DFT results

r2SCAN with a full core hole gives an O atom (neighbours In at 2.03 Å (which has 5 O), In at 2.11 Å (5 O), In at 2.19 Å (4 O); 2.59 Å from the defect) at an O vacancy (charge +2; the missing O was bonded to 3 In; nearest metals In at 2.3 Å, In at 2.5 Å, In at 2.8 Å, In at 3.0 Å and In at 3.1 Å) in a-InGaZnO (In:Ga:Zn = 4:1:1) (broadening of 1 eV, energy axis shifted so the ZnO peak matches experiment) (remark: such values missed their lab check; a learned potential made the glass) an O K-edge XANES onset energy at σ = 0.25 Mb of 530.86 eV, an O K-edge XAS centroid (528–548 eV) of 538.23 eV, an O K-edge XAS peak position (1st of 3 peaks) of 532.5 eV, a hν at the 2nd of 3 O K-edge absorption maxima of 536.1 eV and an O K-edge absorption peak energy (3rd of 3 peaks) of 545.9 eV.

r2SCAN with a full core hole predicts that a random O atom in amorphous In-Zn mixed oxide with a molar In-to-Zn ratio of 2:1 (non-defective) (remark: such values missed their lab check; a learned potential made the glass) has a mean O K-edge absorption onset over the 10 sites bonded to 3 In (cross-section threshold 0.25 Mb, 1 eV broadening, calibrated to the measured ZnO peak) of 531.32 eV, a photon energy at which the O K-edge cross-section first reaches 0.25 Mb, averaged over the 26 sites bonded to 3 In and 1 Zn (1 eV broadening, calibrated to the measured ZnO peak) of 531.61 eV, a mean O K-edge absorption onset over the 9 sites bonded to 4 In (cross-section threshold 0.25 Mb, 1 eV broadening, calibrated to the measured ZnO peak) of 531.57 eV, a photon energy at which the O K-edge cross-section first reaches 0.25 Mb, averaged over the 4 sites bonded to 1 In and 3 Zn (1 eV broadening, calibrated to the measured ZnO peak) of 531.90 eV, a spectral center of mass of the oxygen K-edge XAS within 528–548 eV, after 1 eV broadening and alignment to the measured ZnO peak, mean over 64 sites of 538.32 eV and a center of gravity of the O K-edge absorption spectrum between 528 and 548 eV (broadened by 1 eV, calibrated against the measured peak of ZnO, lowest of 64 sites) of 537.73 eV.

r2SCAN with a full core hole gives an O atom (neighbours Zn at 1.96 Å (which has 4 O), In at 2.13 Å (5 O), In at 2.17 Å (6 O), In at 2.22 Å (5 O)) in a-InGaZnO (In:Ga:Zn = 5:1:6) (melt-quench model no. 7, without defects, 1 eV smearing, energy calibration from the experimental ZnO peak position) (remark: such values missed their lab check; a learned potential made the glass) an O K-edge XANES onset energy at σ = 0.25 Mb of 531.79 eV, an O K-edge XAS centroid (528–548 eV) of 538.46 eV, an O K-edge XAS peak position (1st of 4 peaks) of 533.7 eV, a hν at the 2nd of 4 O K-edge absorption maxima of 537.5 eV, an O K-edge absorption peak energy (3rd of 4 peaks) of 540.5 eV and an energy position of peak 4 of 4 in the O K-edge X-ray absorption near-edge structure of 543.1 eV.

r2SCAN with a full core hole predicts that an O atom (neighbours Ga at 1.85 Å (which has 4 O), Ga at 1.94 Å (5 O), Ga at 1.99 Å (4 O), Ga at 2.25 Å (5 O)) in amorphous Ga-Zn mixed oxide with a molar Ga-to-Zn ratio of 2:1 (melt-quench model no. 4, without defects, 1 eV smearing, energy calibration from the experimental ZnO peak position) (remark: such values missed their lab check; a learned potential made the glass) has an O K-edge XANES onset energy at σ = 0.25 Mb of 533.03 eV, an O K-edge XAS centroid (528–548 eV) of 539.01 eV, an O K-edge XAS peak position (1st of 4 peaks) of 534.8 eV, a hν at the 2nd of 4 O K-edge absorption maxima of 538.1 eV, an O K-edge absorption peak energy (3rd of 4 peaks) of 539.8 eV and an energy position of peak 4 of 4 in the O K-edge X-ray absorption near-edge structure of 545.0 eV.

r2SCAN with half a core hole gives an O atom (of a hydroxyl; neighbours Ga at 1.87 Å (which has 4 O), Zn at 2.08 Å (4 O), Zn at 2.20 Å (4 O); H at 0.974 Å; 0.97 Å from the defect) at interstitial H (charge +1; as a hydroxyl; nearest metals Zn at 2.5 Å, Ga at 2.5 Å, Zn at 2.6 Å, Zn at 2.9 Å and Zn at 3.1 Å) in amorphous Ga-Zn mixed oxide with a molar Ga-to-Zn ratio of 1:2 (broadening of 1 eV, energy axis shifted so the ZnO peak matches experiment) (remark: such values missed their lab check; a learned potential made the glass) an O K-edge XANES onset energy at σ = 0.25 Mb of 534.61 eV, an O K-edge XAS centroid (528–548 eV) of 540.26 eV and an O K-edge absorption peak energy (single peak) of 540.3 eV.

LAK with a full core hole on r2SCAN geometries predicts that an O atom (neighbours Ga at 1.88 Å (which has 4 O), Ga at 2.00 Å (6 O), In at 2.27 Å (6 O), In at 2.43 Å (6 O)) in amorphous In-Ga mixed oxide with a molar In-to-Ga ratio of 1:1 (melt-quench model no. 6, without defects, 1 eV smearing, energy calibration from the experimental ZnO peak position) (remark: such values missed their lab check; a learned potential made the glass) has an O K-edge XANES onset energy at σ = 0.25 Mb of 532.04 eV, an O K-edge XAS centroid (528–548 eV) of 538.62 eV, an O K-edge XAS peak position (1st of 2 peaks) of 533.7 eV and a hν at the 2nd of 2 O K-edge absorption maxima of 537.6 eV.

LAK with a full core hole on r2SCAN geometries predicts that an O atom (neighbours Ga at 1.82 Å (which has 4 O), Zn at 1.96 Å (4 O), Zn at 1.97 Å (4 O)) in amorphous Ga-Zn oxide (Ga:Zn = 1:5) (defect-free, quenched sample 4, 1 eV broadening, energy scale calibrated to ZnO's measured peak) (remark: such values missed their lab check; a learned potential made the glass) has an O K-edge XANES onset energy at σ = 0.25 Mb of 531.94 eV, an O K-edge XAS centroid (528–548 eV) of 538.42 eV, an O K-edge XAS peak position (1st of 2 peaks) of 534.8 eV and a hν at the 2nd of 2 O K-edge absorption maxima of 542.8 eV.

r2SCAN with a full core hole predicts that the mean spectrum of 56 random O atoms in a-InGaZnO (In:Ga:Zn = 2:1:2) (no defects present, broadening width 1 eV, energy scale anchored to the peak measured in ZnO) (remark: such values missed their lab check; a learned potential made the glass) has an O K-edge XANES onset energy at σ = 0.25 Mb of 531.80 eV, an O K-edge XAS centroid (528–548 eV) of 538.49 eV and an O K-edge absorption peak energy (single peak) of 534.4 eV.

r2SCAN with a full core hole predicts that an O atom (neighbours Ga at 1.83 Å (which has 4 O), Ga at 1.99 Å (5 O), In at 2.18 Å (6 O)) in a-InGaZnO (In:Ga:Zn = 2:3:1) (melt-quench model no. 7, without defects, 1 eV smearing, energy calibration from the experimental ZnO peak position) (remark: such values missed their lab check; a learned potential made the glass) has an O K-edge XANES onset energy at σ = 0.25 Mb of 532.03 eV, an O K-edge XAS centroid (528–548 eV) of 538.71 eV, an O K-edge XAS peak position (1st of 4 peaks) of 534.5 eV, a hν at the 2nd of 4 O K-edge absorption maxima of 538.5 eV, an O K-edge absorption peak energy (3rd of 4 peaks) of 540.1 eV and an energy position of peak 4 of 4 in the O K-edge X-ray absorption near-edge structure of 546.4 eV.

LAK with a full core hole on r2SCAN geometries predicts that an O atom (of a hydroxyl; neighbours In at 2.08 Å (which has 6 O), In at 2.13 Å (6 O), Zn at 2.15 Å (5 O); H at 1.005 Å; 1.01 Å from the defect) at interstitial H (charge +1; as a hydroxyl; nearest metals In at 2.5 Å, Ga at 2.5 Å, In at 2.6 Å, In at 2.7 Å and Zn at 2.8 Å) in amorphous In-Ga-Zn oxide (In:Ga:Zn = 3:1:2) (1 eV broadening, energy scale calibrated to ZnO's measured peak) (remark: such values missed their lab check; a learned potential made the glass) has an O K-edge XANES onset energy at σ = 0.25 Mb of 533.30 eV, an O K-edge XAS centroid (528–548 eV) of 539.79 eV, an O K-edge XAS peak position (1st of 3 peaks) of 534.3 eV, a hν at the 2nd of 3 O K-edge absorption maxima of 539.8 eV and an O K-edge absorption peak energy (3rd of 3 peaks) of 542.2 eV.

LAK with a full core hole on r2SCAN geometries gives an O atom (neighbours Zn at 1.90 Å (which has 4 O), Zn at 1.98 Å (4 O), Zn at 2.00 Å (4 O), In at 2.13 Å (5 O)) in amorphous In-Zn mixed oxide with a molar In-to-Zn ratio of 1:1 (melt-quench model no. 7, without defects, 1 eV smearing, energy calibration from the experimental ZnO peak position) (remark: such values missed their lab check; a learned potential made the glass) an O K-edge XANES onset energy at σ = 0.25 Mb of 532.27 eV, an O K-edge XAS centroid (528–548 eV) of 538.66 eV, an O K-edge XAS peak position (1st of 3 peaks) of 535.1 eV, a hν at the 2nd of 3 O K-edge absorption maxima of 537.8 eV and an O K-edge absorption peak energy (3rd of 3 peaks) of 542.4 eV.

r2SCAN with half a core hole predicts that an O atom (neighbours In at 2.11 Å (which has 5 O), In at 2.17 Å (5 O), In at 2.17 Å (6 O), In at 2.18 Å (6 O)) in a-InGaZnO (In:Ga:Zn = 10:1:1) (melt-quench model no. 6, without defects, 1 eV smearing, energy calibration from the experimental ZnO peak position) (remark: such values missed their lab check; a learned potential made the glass) has an O K-edge XANES onset energy at σ = 0.25 Mb of 531.85 eV, an O K-edge XAS centroid (528–548 eV) of 538.63 eV, an O K-edge XAS peak position (1st of 4 peaks) of 533.9 eV, a hν at the 2nd of 4 O K-edge absorption maxima of 537.6 eV, an O K-edge absorption peak energy (3rd of 4 peaks) of 540.0 eV and an energy position of peak 4 of 4 in the O K-edge X-ray absorption near-edge structure of 545.0 eV.

r2SCAN with half a core hole gives an O atom (neighbours In at 2.02 Å (which has 4 O), In at 2.09 Å (5 O), In at 2.16 Å (5 O); 2.61 Å from the defect) at an O vacancy (charge 0; the missing O was bonded to 1 In, 1 Ga and 1 Zn; nearest metals Zn at 1.6 Å, Ga at 1.6 Å, In at 2.2 Å, Ga at 3.2 Å and Ga at 3.7 Å) in a-InGaZnO (In:Ga:Zn = 3:2:1) (broadening of 1 eV, energy axis shifted so the ZnO peak matches experiment) (remark: such values missed their lab check; a learned potential made the glass) an O K-edge XANES onset energy at σ = 0.25 Mb of 530.93 eV, an O K-edge XAS centroid (528–548 eV) of 538.27 eV, an O K-edge XAS peak position (1st of 2 peaks) of 532.1 eV and a hν at the 2nd of 2 O K-edge absorption maxima of 538.3 eV.

r2SCAN with half a core hole predicts that an O atom (neighbours Zn at 1.87 Å (which has 4 O), Ga at 1.93 Å (5 O), In at 2.09 Å (5 O)) in InGaZnO$_4$ (amorphous, quench rate = 3 K/ps) (melt-quench model no. 5, without defects, 1 eV smearing, energy calibration from the experimental ZnO peak position) (remark: such values missed their lab check; a learned potential made the glass) has an O K-edge XANES onset energy at σ = 0.25 Mb of 531.24 eV, an O K-edge XAS centroid (528–548 eV) of 539.08 eV, an O K-edge XAS peak position (1st of 3 peaks) of 534.9 eV, a hν at the 2nd of 3 O K-edge absorption maxima of 539.8 eV and an O K-edge absorption peak energy (3rd of 3 peaks) of 543.8 eV.

r2SCAN with half a core hole predicts that an O atom (neighbours Ga at 1.84 Å (which has 4 O), Zn at 2.01 Å (3 O), Zn at 2.07 Å (4 O), In at 2.23 Å (6 O); 2.29 Å from the defect) at an O vacancy (charge +2; the missing O was bonded to 1 Ga and 2 Zn; nearest metals Zn at 2.0 Å, Ga at 2.4 Å, Zn at 2.7 Å, Zn at 2.8 Å and Ga at 3.3 Å) in amorphous In-Ga-Zn oxide (In:Ga:Zn = 2:1:3) (1 eV broadening, energy scale calibrated to ZnO's measured peak) (remark: such values missed their lab check; a learned potential made the glass; includes a lasting rearrangement of the glass) has an O K-edge XANES onset energy at σ = 0.25 Mb of 532.22 eV, an O K-edge XAS centroid (528–548 eV) of 538.94 eV, an O K-edge XAS peak position (1st of 3 peaks) of 533.6 eV, a hν at the 2nd of 3 O K-edge absorption maxima of 537.6 eV and an O K-edge absorption peak energy (3rd of 3 peaks) of 546.4 eV.

LAK with a full core hole on r2SCAN geometries predicts that an O atom (neighbours Zn at 1.90 Å (which has 4 O), In at 2.05 Å (5 O), In at 2.21 Å (4 O), In at 2.38 Å (6 O); 2.36 Å from the defect) at an O vacancy (charge 0; the missing O was bonded to 3 In; nearest metals In at 1.8 Å, In at 1.9 Å, In at 2.4 Å, Zn at 3.0 Å and In at 3.8 Å) in amorphous In-Zn mixed oxide with a molar In-to-Zn ratio of 5:1 (broadening of 1 eV, energy axis shifted so the ZnO peak matches experiment) (remark: such values missed their lab check; a learned potential made the glass) has an O K-edge XANES onset energy at σ = 0.25 Mb of 531.24 eV, an O K-edge XAS centroid (528–548 eV) of 538.30 eV, an O K-edge XAS peak position (1st of 2 peaks) of 534.5 eV and a hν at the 2nd of 2 O K-edge absorption maxima of 538.5 eV.